Compound & Space group & Functional & Wavenumber of the highest-lying longitudinal polar phonon [cm-1] \\
\hline
RbYbI3 & Pnma & r²SCAN and r²SCAN+rVV10 & 131 \\
hexagonal rubidium zinc fluoride & #194 & r²SCAN & 478 \\
alpha-zirconium oxyphosphate & #12 & r²SCAN & 1255 \\
orthorhombic Ca1 Sn1 Sr1 & #62 & r²SCAN & 192 \\
orthorhombic iridium(IV) sulfide & #62 & r²SCAN & 478 \\
trigonal H1 Si1 & #164 & r²SCAN and r²SCAN+rVV10 & 2185 \\
orthorhombic Cl1 Mg2 O4 P1 & #33 & r²SCAN & 1136 \\
orthorhombic barium borate & #60 & r²SCAN & 1560 \\
monoclinic arsenic(III) selenide & - & r²SCAN and r²SCAN+rVV10 & 281 \\
triclinic Gd3 O24 Y13 & #1 & r²SCAN and HSE06 & 623 \\
tetragonal Ca2 O20 Si8 Th1 & #97 & r²SCAN & 1297 \\
monoclinic La1 O6 Ru1 Sr1 Zn1 & #7 & r²SCAN and HSE06 & 714 \\
SrGd2O4 & Fd-3m & r²SCAN and HSE06 & 544 \\
Ba2Ga2SiO7 & P21 & r²SCAN & 1021 \\
tetragonal O1 S4 Sr5 & #79 & r²SCAN and r²SCAN+rVV10 & 335 \\
tetragonal Ba4 O15 Sn5 Sr1 & #123 & r²SCAN & 796 \\
tetragonal ytterbium oxybromide & #129 & PBEsol+U & 573 \\
monoclinic Cu2 Ge1 K2 S4 & #13 & r²SCAN & 397 \\
cubic Na1 Pr1 Te2 & #227 & r²SCAN and r²SCAN+rVV10 & 177 \\
orthorhombic sodium lutetium germanate & #62 & r²SCAN & 861 \\
LiH2C5O4 & P-1 & r²SCAN & 3212 \\
orthorhombic Ga1 La1 O1 S2 & #57 & r²SCAN & 703 \\
monoclinic Cr1 O7 P2 Sr1 & #14 & r²SCAN+U and PBEsol+U & 1201 \\
orthorhombic K2 Mn1 S2 & #72 & r²SCAN+rVV10 and HSE06 & 330 \\
orthorhombic barium vanadium sulfide & #36 & r²SCAN and PBEsol+U & 488 \\
BaSrSi & Pnma & r²SCAN & 235 \\
tetragonal Ba4 Bi3 K1 O1 & #140 & r²SCAN and r²SCAN+rVV10 & 320 \\
monoclinic Ba2 Cl7 Er1 & #14 & r²SCAN and r²SCAN+rVV10 & 266 \\
monoclinic lithium orthoantimonate & #13 & r²SCAN & 764 \\
Ho5Re2O12 & C2/m & PBEsol+U & 836 \\
triclinic Al1 Bi2 Br1 Cl4 Se2 & #2 & r²SCAN and r²SCAN+rVV10 & 541 \\
anhydrite (calcium sulphate) & - & r²SCAN & 1240 \\